First-principles data

| crystal | case | functional | remark | result |
|---|---|---|---|---|
| antiparallel bilayer of boron phosphide on WS2 with its upper layer shifted 7/12 of the cell's long diagonal from AbA Ac stacking | sites lettered from the bottom, anions in capitals, strained to a common lattice, AbA Ba is at 1/3 | r2SCAN+rVV10 | not checked against measurements | energy relative to AbA Ba stacking -16.55 meV per unit cell; vertical distance between the nearest atomic planes of adjacent layers 3.439 angstrom; Δφ (electrostatic potential in vacuum, above minus below) 163.2 mV |
| antiparallel bilayer of boron phosphide on MoS2 in AbA Cb stacking | stacking listed bottom to top, anions in uppercase, layers strained to a common in-plane lattice constant | HSE06-D3(BJ) on r2SCAN+rVV10 geometries | not checked against measurements; sensitive to the layer spacing, which this method didn't relax | energy relative to AbA Ba stacking -36.00 meV per unit cell |